Simulation summary

formula, symmetry, system, functional, remark, result
Al1 Bi1 O3, "R3m, no. 160", +1.5% biaxial strain in the (0001) plane, GLLB-SC, -, hole mass (harmonic mean over directions) 1.749 m_e
Hf2 Mg1 O6 Zn1, "R3, no. 146", "-2.4% biaxial strain in the (0001) plane, other dimensions held", r2SCAN, doubtful, hole mass (harmonic mean over directions) 2.521 m_e; energy relative to the unstrained cell 21.17 meV/atom